We ran SevenNet-l3i5 (machine-learned potential) on the (110) surface of RuNi (P4/mmm) (5.5 Å film) and found that its surface energy is 2.34 J/m². We ran DFT-PBEsol on a (101)-oriented surface of RhPb2 (I4/mcm, #140) (6.7 Å film) (remark: doubtful: it includes the strain energy of another functional's geometry) and found that its surface energy is 0.75 J/m². We ran DFT (LDA) on a (110)-oriented surface of L10 NiCu (3.5 Å film) (remark: doubtful: it includes the strain energy of another functional's geometry) and found that its surface energy is 2.50 J/m². We ran SevenNet-0 (machine-learned potential) on a (11-20)-oriented surface of CoCuSn (P63/mmc, #194) (4.2 Å film) and found that its surface energy is 0.50 J/m². We ran PET-OMAD-S (machine-learned potential) on a (100)-oriented surface of Nb4CN2 (I4/mmm, #139) (8.9 Å film) and found that its surface energy is 1.62 J/m². We ran PBE+D3(BJ) on a (11-20)-oriented surface of Cs2SnF6 (P-3m1, #164) (9.4 Å film) (remark: doubtful: it includes the strain energy of another functional's geometry) and found that its surface energy is 0.44 J/m². When a (100)-oriented surface of B11 TiCu (9.4 Å film) is calculated with PW91, the surface energy is 2.24 J/m². When a (11-20)-oriented surface of MoRu (P-6m2, #187) (9.6 Å film) is calculated with DFT (LDA) (remark: doubtful: it includes the strain energy of another functional's geometry), the surface energy is 3.15 J/m². We ran DFT-PBE on a (010)-oriented surface of InSb (Pmmn, #59) (9.0 Å film) and found that its surface energy is 0.29 J/m². We ran DFT-r2SCAN on the (010) surface of TiPtSi2 (Pmn21) (16.4 Å film) (remark: doubtful: it includes the strain energy of another functional's geometry) and found that its surface energy is 1.71 J/m². When a (100)-oriented surface of ordered Hg0.5Zn0.5F2 (Cmmm, #65) (14.0 Å film) is calculated with PET-MAD-S 1.6 (machine-learned potential), the surface energy is 0.37 J/m². We ran r2SCAN+D4 on the (001) surface of alpha-cristobalite SiO2 (P41212) (12.4 Å film) (remark: doubtful: it includes the strain energy of another functional's geometry) and found that its surface energy is 2.21 J/m². Experiment gives SiO2 (amorphous) a mean surface energy of 0.259 J/m² (296 K, heat of solution).